Computed values

indium gallium zinc oxide (space group R3m, No. 160), point defect La_In, modeled as ordered, uncharged defect; r²SCAN; distance from La to O (the 6 nearest O): 2.39 Å; stretching force constant between La and O (the 6 nearest O): 4.1 eV/Å²